The Ag–vacancy pair moving on the Ru sublattice in hcp ruthenium in P6₃/mmc, No. 194 (path: the lowest for long-range travel) was studied in GGA-PBEsol, where its E_mig equals 2.48 eV.